Computed values

crystal; space group; system; functional; remark; valence band maximum below the vacuum level [eV]
InGaN2; -; (100) film, about 8 Å thick ({11-20} on the underlying hexagonal axes), with Y for the outermost In; HSE06; -; 4.39
thenardite-type Cd2SiO4; -; (0 0 1) facet, t_film = 11.8 Å; r²SCAN+D3(BJ)-ATM; -; 6.97
lisiguangite (CuPtBiS3); -; (0 0 1) facet, t_film = 12.5 Å; r²SCAN+D3(BJ)-ATM+SOC; -; 5.06
Rb2KTcO4; I-4; (100) surface, 12.7 Å film; WC; -; 2.46
Ga4AlAs4Sb; R3m; (11-20) surface, 8.1 Å film; r2SCAN; -; 5.16
LiSrP; P-6m2; (11-20) facet, t_film = 6.4 Å; PBEsol; -; 3.23
KAt; Fm-3m; (0 0 1) facet, t_film = 14.4 Å; HSE06; -; 6.07
HgZn2Te3; Cc; (0 1 0) facet, t_film = 19.8 Å; r²SCAN-L; -; 5.17
stannite Ag2CdGeSe4; I-42m; (1 0 0) facet, t_film = 14.7 Å; PBEsol; -; 5.85
FeAsO4; Pmn21; (100) surface, 11.6 Å film; PBEsol; not the ground state; 6.79
SnTaO3; C2; (1 0 0) facet, t_film = 7.7 Å; HSE06; -; 5.91
BiSF; -; O atom occupying a S lattice site in a sheet, O doping level: 25%; HSE06; doubtful; 7.54
Sr4PbSe5; I4/m; (1 0 0) facet, t_film = 14.7 Å; r²SCAN+rVV10; -; 4.44
Ni2P2O7; C2/m; (110) surface, 5.0 Å film; r²SCAN+rVV10; not the ground state; 7.10
GaO; Immm; (010) surface, 7.9 Å film; SCAN+rVV10; -; 5.59
InGaS2Se; Cmc2_1; isolated sheet, number of layers: 2; r²SCAN+D3(BJ); -; 6.72
SrPtO3; Cmcm; (110) surface, 12.2 Å film; HSE06; -; 5.54
CaThI6; C2/m; sheet, 3 layers; r²SCAN+D3(BJ); -; 6.70
CsHS; I4/m; (1 0 1) facet, t_film = 6.0 Å; PBEsol; -; 4.45
K6O2Se; P-31m; (11-20) facet, t_film = 10.3 Å; r2SCAN; -; 1.95
InCrS3; -; Cl atom occupying a S lattice site (next to 1 Cr and 2 In) in a sheet, site fraction 1/12; HSE06; -; 6.11
K2VCl3F; Immm; (0 1 0) facet, t_film = 9.8 Å; r2SCAN; not the ground state; 3.23
CdHfF6; -; slab model of the (001) surface, thickness ~8 Å, H replacing the outermost F atoms; PBEsol; -; 6.96
FrRbCu2Te2; Cm; (0 1 0) facet, t_film = 8.7 Å; PBEsol; -; 4.01
MgCdSSe; P4/mmm; (1 1 0) facet, t_film = 10.9 Å; PBEsol; -; 4.98
AuAlClBr3; -; isolated sheet; PBEsol; doubtful; 6.56
KBiS2; P-3m1; (10-10) surface, 10.5 Å film; LAK; -; 5.14
NbSe2IBr; P-1; isolated sheet, 1L; r²SCAN-L; -; 5.30
AuGaSe2; I-42m; (1 0 1) facet, t_film = 5.1 Å; HISS; -; 6.75
Rb2LiCrI6; P-3m1; (10-10) facet, t_film = 6.8 Å; HSE06; -; 5.92
GeSi3; P-4m2; (1 0 0) facet, H-terminated 5.8 Å slab; HSE06; -; 5.13
Ag2S3; Fdd2; (1 0 0) facet, t_film = 9.0 Å; PBEsol; -; 5.46